Calculated properties

reaction Ti(CH3)Cp2* → Ti(CH3)(Cp)* + (Cp)* on Si-terminated C49-TiSi2(021) (axes a < c < b) by r2SCAN+rVV10//rev-vdW-DF2 (remark: the same calculation in rev-vdW-DF2 missed its lab check; DFT didn't follow the whole path) -> activation energy (E_a) relative to the adsorbed reactant state 1.23 eV
Si(100)-2×1 with the dangling bond of every dimer atom saturated by one I, etch step (*Si)2(*SiI)SiI + H2O(g) → (*Si)2(*SiI)Si(OH) + HI(g) (H2O replacing I), cell area 1.18 nm² by transition-state theory on rev-vdW-DF2//r2SCAN+rVV10 (remark: r2SCAN+rVV10 missed its lab check on barriers; a higher saddle may lie on the way; includes the strain of a crowded layer) -> log base 10 of the number of barrier crossings per second per open site from the gas at 25 °C and 1 Torr -10.8, log base 10 of the number of barrier crossings per second per open site from the gas at 250 °C and 1 Torr -5.6, log base 10 of the number of barrier crossings per second per open site from the gas at 600 °C and 1 Torr -2.7, log10 of the elementary-step rate constant in s⁻¹ from the adsorbed state at T = 25 °C -5.0, log10 of the elementary-step rate constant in s⁻¹ from the adsorbed state at T = 250 °C 1.0
amorphous phase of In-Ga-Zn-O with 2:3:1 cation stoichiometry, Ga atom (bonded to 4 O at 1.81 to 1.92 Å) (the lower in coupling of 2 such), melt-quench model no. 8, without defects by LAK on r2SCAN geometries (remark: such values missed their lab check; a learned potential made the glass) -> ⁷¹Ga quadrupolar coupling constant C_Q 22.4 MHz
near-interface Si vacancy with 3 added H in an amorphous SiO₂/amorphous InGaZnO₄ stack, 1.8 Å from interface 1 on the amorphous SiO₂ side by HSE06 (remark: one site in one model; a metastable level; includes a wider rearrangement of the stack; an unsure charge correction; this method missed its lab check) -> 0/-1 CTL referenced to the VBM of amorphous InGaZnO₄ 1.31 eV
Ta₂O₅ (amorphous, 4.7 surface OH per nm²), surface Ta atom (bonded to 5 O, and to S of the adsorbate; 3.8 Å below the adsorbate-free surface's top heavy atom) beside intact adsorbed EtSH, 0.79 nm⁻² coverage by PBEsol ΔSCF on r2SCAN+rVV10 geometries (remark: its lab check passed, but had no case like this; one small patch, and a learned potential made the glass; the surface is metastable, as it has a lower form; its calibration, in a metal, may not carry over; less sure for a transition metal in a compound) -> Ta 4f7/2 BE (vs. E_vac of the adsorbate-free surface, one-point calibration to experiment) 30.16 eV
amorphous phase of In-Ga-Zn-O with 3:1:1 cation stoichiometry, In atom (bonded to 6 O at 2.09 to 2.35 Å), melt-quench model no. 7, without defects by r2SCAN with semicore states (remark: such values missed their lab check, which had only other elements; a learned potential made the glass; the sign means little, as η is near 1) -> QCC C_Q for In-115 138 MHz
dissociation of adsorbed Al(C₂H₅)F into Al(C₂H₅)* and F* on Al-terminated Ni₂Al₃(101̄1) by rev-vdW-DF2 (remark: this method missed its lab check) -> activation energy (E_a) relative to the adsorbed reactant state 0.16 eV
AlP (F-43m) with Ge on 3.12% of the Al sites (7.6×10²⁰ cm⁻³), periodic array of neutral dopants, at the undoped r2SCAN lattice, no spin-orbit coupling by LAK on r2SCAN geometries (remark: not checked against measurements) -> computed E_C − E_V of the undoped host 2.399 eV